Computed values

A neutral Cu vacancy in AgCuCdSiTe4 in I-4 (Cu-rich) was studied in r2SCAN+rVV10, where its formation enthalpy equals 0.11 eV.

When Pt2Si (I4/mmm) is measured, the work function is 5.6 eV (approximate mid-value of reported values). A (001) slab of α-Pt2Si was studied in DFT (r2SCAN), where its electron work function equals 5.08 eV.